InKTe2 (I4/mcm), neutral Te antisite on the In site, vs. pure elements, 32 atoms/cell / mBEEF (remark: doubtful: it includes the strain energy of another functional's geometry) / ΔEf 2.55 eV
BaSi2 (P4332), (001) surface, 5.0 Å film / sX-LDA / calculated bandgap energy 0.00 eV [experiment: bulk BaSi2 (orthorhombic, BaSi2 type, Pnma): band gap = 1.3 eV (300 K, indirect; one of two listed values)]